{"formula": "Rb3Co2F9", "sg": "C2, #5", "xc": "hybrid DFT (HSE06)", "calculated minimum vertical gap between the valence and conduction bands [eV]": 4.07}
{"formula": "RbSn(SO4)2", "sg": "P-3", "xc": "hybrid DFT (HSE06)", "calculated minimum vertical gap between the valence and conduction bands [eV]": 4.16, "calculated band gap with SOC [eV]": 1.21}